DFT results

* Y2OS2(001) slab in P21/c, slab thickness = 10.1 Å: HSE03 IP 6.6 eV
* calcium zinc nitride Ca2ZnN2 in I4/mmm, (100) face, slab thickness = 3.6 Å: GGA-PBEsol IP 1.9 eV
* gallium bismuth telluride GaBiTe2 in R-3m, (10-10) face, slab thickness = 5.1 Å: HSE IP 4.5 eV
* GeO in Pca21, 2D sheet, 2-layer: LDA IP 5.2 eV
* RbK2P in Fm-3m, (110) surface, 11.2 Å film: r2SCAN+SOC IP 2.4 eV
* francium rubidium bromide Fr4RbBr5 in Immm, (010) face, slab thickness = 10.9 Å: r²SCAN IP 5.8 eV
* lead zirconium oxide PbZrO3 in P21/c, (100) face, slab thickness = 13.9 Å: GGA-PBEsol IP 5.3 eV
* silver chloride AgCl in R3m, (11-20) face, slab thickness = 8.4 Å: WC IP 6.6 eV; vs measured: AgCl (Fm-3m): ionisation energy = 7.55 eV (UPS)
* In5N2AsSb2(010) slab in Cm, slab thickness = 8.0 Å: HSE IP 5.2 eV
* Ba2TeH2 in I4/mmm, (100) surface, 13.0 Å film: vdW-DF3-opt2 IP 2.7 eV
* InKSbH(11-20) slab in R3m, slab thickness = 6.8 Å: MS-PBEl IP 3.8 eV
* Hg4CdSeTe4(010) slab in Imm2, slab thickness = 9.1 Å: HISS IP 5.7 eV